HSE06 ΔSCF on r²SCAN+rVV10 geometries predicts that a surface Si atom (bonded to Cl and 2 Si, and to S of the adsorbate; 1.9 Å below the adsorbate-free surface's top heavy atom) beside reacted SO2 (inserted into a surface Si-Si bond) on Cl-covered Si(100)-p(2×1) with all dimers doubly occupied (one Cl per dimer Si) (0.85 nm⁻² coverage) (remark: its lab check passed, but had no case like this; other products may be lower) has a Si 2p3/2 core-level binding energy (CLBE, from the surface's pre-adsorption vacuum level, aligned to one measured peak) of 106.12 eV and a Si 2p3/2 CLS relative to the substrate component of 1.05 eV.